First-principles data

compound, space group, system, method, remark, ΔE_f [eV]
TiCrCo2, P4/mmm, "neutral vacant Co site, relative to the pure elements, supercell of 32 atoms", SOGGA11, doubtful: it includes the strain energy of another functional's geometry, 0.91
Ta2NbW5, Pmm2, "neutral W antisite on the Ta site (12-fold site), relative to the pure elements, supercell of 32 atoms", r2SCAN+SOC, doubtful: it includes the strain energy of another functional's geometry, -0.12
K2NaCdF6, I4/m, "neutral vacant F site (2-fold site), relative to the pure elements, supercell of 30 atoms", HSE, doubtful: it includes the strain energy of another functional's geometry, -0.27
TiRhP, P31m, "neutral Ti vacancy, 27-atom cell, from the pure elements", r²SCAN, -, 2.86
Cd5B3O9Cl, Cm, "neutral vacant B site (site 2 of 2), relative to the pure elements, supercell of 36 atoms", MACE-MPA-0 (machine-learned potential), -, 8.19
BiIn2Sb3Te9, P1, "neutral vacant Te site (site 7 of 9), relative to the pure elements, supercell of 30 atoms", PET-MAD-S 1.6 (machine-learned potential), doubtful: it includes the strain energy of another functional's geometry, 1.35
Pb8S5Se3, Pmm2, "neutral H interstitial, 32-atom cell, from the pure elements", optB88-vdW, doubtful: it includes the strain energy of another functional's geometry, 1.25
PtSeTe, P-3m1, "neutral Te antisite on the Se site (site 1 of 2), relative to the pure elements, supercell of 36 atoms", r2SCAN+D3(BJ), -, 0.06
In5Sn2, C2/m, "neutral vacant In site (site 1 of 3), 28-atom supercell, In-rich conditions", r²SCAN, -, 0.06
MgCdTe2, Pmn2_1, "neutral Mg antisite on the Cd site, relative to the pure elements, supercell of 32 atoms", GGA-PBEsol, -, -0.89
filled skutterudite PrRu4P12, -, "neutral P antisite on the Ru site, relative to the pure elements, supercell of 34 atoms", SevenNet-0 (machine-learned potential), -, 2.48
Mg2Sn3ZnO6, Pm, "neutral vacant Mg site (site 2 of 2), relative to the pure elements, supercell of 24 atoms", HSE06+D3(BJ), doubtful: it includes the strain energy of another functional's geometry, 5.99
Ga5AlN5P, Cm, "neutral P antisite on the N site (site 5 of 5), relative to the pure elements, supercell of 36 atoms", vdW-DF-cx, doubtful: it includes the strain energy of another functional's geometry, 2.44
Nb6Mn3O11, P-3m1, "neutral vacant O site (next to 2 Mn and 2 Nb), relative to the pure elements, supercell of 40 atoms", r2SCAN+rVV10, not the ground state; doubtful: it includes the strain energy of another functional's geometry, 5.84
Ge7Si3C4, Cm, "neutral C vacancy (site 3 of 4), 42-atom cell, from the pure elements", LDA, doubtful: it includes the strain energy of another functional's geometry, -0.16
Y5Rh2Pd, Fmmm, "neutral Pd vacancy, 32-atom cell, from the pure elements", r2SCAN+rVV10, -, 2.66